crystal & symmetry & system & theory & energy relative to the unstrained cell [meV/atom] & uniaxial stress, positive in tension [GPa] \\
\hline
ordered Sn$_{0.25}$Si$_{0.25}$Ge$_{0.5}$ & P3m1 & uniaxial strain ∥ [11-20]: +3%, transverse dimensions constant & GFN1-xTB (tight binding) & 6.480 & 2.635 \\